r²SCAN+D3(BJ) run on Pd3SeS3Te2 (P3m1) finished: formation energy per atom = -0.29 eV atom⁻¹
DFT-PBE run on Zr9Mo4Fe (P63/mmc) finished: formation energy per atom = -0.09 eV atom⁻¹